Calculated properties

| formula | symmetry | method | remark | result |
|---|---|---|---|---|
| RbNi₂GeO₃(AsO₄) | R3̄ | r2SCAN+U+rVV10 | - | density ρ 5.00 g/cm³; decomposition energy (negative if stable) 23 meV/atom |
| Mn₅AlB₆ | Pmmm | r2SCAN | - | shear modulus 151 GPa; Young's modulus 344 GPa |
| LiAg₂₄Ca₇F₄₈ | Cmm2 | r2SCAN | the magnetic order is undecided | largest atom-resolved magnetic moment 0.46 Bohr magnetons; saturation magnetic polarisation J_s 0.01 T; E(lowest non-FM order) − E(FM) -4 meV per magnetic atom |
| In₁₂Ga₁₁Si₂P₂₃ | Cm | r2SCANh | - | ΔE_f -0.4 eV atom⁻¹ |